DFT results

Sc4CdCu2Zn in R-3m, -1.5% equibiaxial strain in (0001) by DFT (LDA) → calculated bandgap 0.0 eV
VPd5As in P4/mmm by PBEsol+SOC → calculated bandgap 0.0 eV